First-principles data

HfZrAl4 (F-43m) / MGGAC / density of states within about 0.2 eV of the Fermi level: 0.310 states/eV per atom
FeCo2Ga (P4/mmm) / PBEsol / density of states within about 0.2 eV of the Fermi level: 0.454 states/eV per atom / mean Fermi velocity: 3.693 10⁵ m/s / spin polarisation near the Fermi level: 12.34 % / shear modulus (Hill average): 86.72 GPa / Young's modulus (Hill average): 228.6 GPa / elastic constant C11: 351.6 GPa
Zn3Au5 (P4/mmm), +1.5% (001) biaxial strain / optB88-vdW / density of states within about 0.2 eV of the Fermi level: 0.241 states/eV per atom
PbCr5 (Cmmm) / BLYP / density of states within about 0.2 eV of the Fermi level: 0.640 states/eV per atom
PdIr (I41/amd) / PBEsol / density of states within about 0.2 eV of the Fermi level: 1.094 states/eV per atom / mean Fermi velocity: 4.038 10⁵ m/s / shear modulus (Hill average): 133.2 GPa / Young's modulus (Hill average): 347.6 GPa / elastic constant C11: 425.9 GPa / elastic constant C12: 233.0 GPa
Pt6ZnMg (Fm-3m), -2.4% (111) biaxial strain / r2SCAN+SOC / density of states within about 0.2 eV of the Fermi level: 0.828 states/eV per atom / energy relative to the unstrained cell: 23.36 meV/atom / mean in-plane stress, positive in tension: -11.19 GPa
AlInO3 (Pm-3m) / MS-PBEl (remark: doubtful) / density of states within about 0.2 eV of the Fermi level: 0.258 states/eV per atom
Au4Ti (I4/m), +1% (001) biaxial strain / r2SCAN+rVV10+SOC (remark: doubtful: the average over energy may be far from the value at the Fermi level itself, and can even change the other way) / density of states within about 0.2 eV of the Fermi level: 0.565 states/eV per atom
BiInTe2 (C2/c) / HSE06 / density of states within about 0.2 eV of the Fermi level: 0.254 states/eV per atom
GeSeTe, sheet / r2SCAN / density of states within about 0.2 eV of the Fermi level: 0.525 states/eV per atom
Nb2TaS3Se3 (P3m1) / HSE06+D3(BJ) / density of states within about 0.2 eV of the Fermi level: 0.454 states/eV per atom
RuFeCe2Si2 (P-4m2) / mBEEF (remark: doubtful) / density of states within about 0.2 eV of the Fermi level: 1.176 states/eV per atom / spin polarisation near the Fermi level: 42.59 % / largest spin moment on one atom: 0.872 μB
Ni4CoW3 (P4/mmm), cell parameters taken from Fe3CoNi4 / LDA / density of states within about 0.2 eV of the Fermi level: 0.999 states/eV per atom / spin polarisation near the Fermi level: -36.75 % / largest spin moment on one atom: 1.333 μB
W4Nb (I4/m) / HISS / density of states within about 0.2 eV of the Fermi level: 0.284 states/eV per atom
Hg2SrBaSb2 (P-3m1), P = 6 GPa / SOGGA / density of states within about 0.2 eV of the Fermi level: 0.359 states/eV per atom
RhSn (Pm-3m) / r2SCAN / density of states within about 0.2 eV of the Fermi level: 0.772 states/eV per atom / mean Fermi velocity: 4.739 10⁵ m/s / energy relative to the P213 structure: 162.6 meV/atom
CoIr2W (Ama2) / WC / density of states within about 0.2 eV of the Fermi level: 0.732 states/eV per atom
Sc4Ni3In (R-3m) / r2SCAN+rVV10 / density of states within about 0.2 eV of the Fermi level: 0.597 states/eV per atom
Ti3S2Te4 (P3m1) / r2SCAN+D3(BJ) / density of states within about 0.2 eV of the Fermi level: 0.397 states/eV per atom
Ir3Pd3Cr2 (Fmmm) / r2SCAN / density of states within about 0.2 eV of the Fermi level: 1.129 states/eV per atom / spin polarisation near the Fermi level: 33.95 % / largest spin moment on one atom: 2.954 μB
VZrHfTe6 (R3) / optB88-vdW / density of states within about 0.2 eV of the Fermi level: 0.549 states/eV per atom / spin polarisation near the Fermi level: 65.90 % / largest spin moment on one atom: 1.671 μB
α-AuTi, +3% (110) biaxial strain / WC / density of states within about 0.2 eV of the Fermi level: 0.553 states/eV per atom / mean Fermi velocity: 3.951 10⁵ m/s
In7Te (Fm-3m), ε = +1.5% along [110], all other strain components zero / r2SCAN (remark: doubtful: the k-mesh, or the interpolation on it, may be too coarse) / density of states within about 0.2 eV of the Fermi level: 0.353 states/eV per atom / energy relative to the unstrained cell: 0.986 meV/atom / uniaxial stress, positive in tension: 0.783 GPa
CoPtTi2Si4 (Pm) / vdW-DF-cx / density of states within about 0.2 eV of the Fermi level: 0.553 states/eV per atom
VHgF6 (R-3) / r2SCAN / density of states within about 0.2 eV of the Fermi level: 0.554 states/eV per atom / spin polarisation near the Fermi level: 100 % / largest spin moment on one atom: 0.977 μB
NiCoPt (P3m1) / LDA / density of states within about 0.2 eV of the Fermi level: 1.107 states/eV per atom / spin polarisation near the Fermi level: -64.20 % / largest spin moment on one atom: 1.834 μB
GaIn4AsSb4 (R3m), +0.5% uniaxial strain along [0001] / OFR2 / density of states within about 0.2 eV of the Fermi level: 0.068 states/eV per atom
GaZn7Ba2 (P-4m2) / r2SCAN / density of states within about 0.2 eV of the Fermi level: 0.605 states/eV per atom
NaCl-type ZnTe / PBEsol / density of states within about 0.2 eV of the Fermi level: 0.504 states/eV per atom / mean Fermi velocity: 6.717 10⁵ m/s / energy relative to the P63/mmc structure: 18.56 meV/atom
A15 PdV3 (Pm-3n), strained +3.38% in shear between [001] and [110] / PBEsol / density of states within about 0.2 eV of the Fermi level: 1.584 states/eV per atom / energy relative to the unstrained cell: 3.039 meV/atom / shear stress: 2.243 GPa
Sn2InLa6 (P-62m) / LDA / density of states within about 0.2 eV of the Fermi level: 1.433 states/eV per atom
Ag5Ge (R32) / PBEsol / density of states within about 0.2 eV of the Fermi level: 0.278 states/eV per atom / shear modulus (Hill average): 25.85 GPa / Young's modulus (Hill average): 72.06 GPa / elastic constant C11: 147.8 GPa / elastic constant C12: 108.0 GPa / elastic constant C13: 84.60 GPa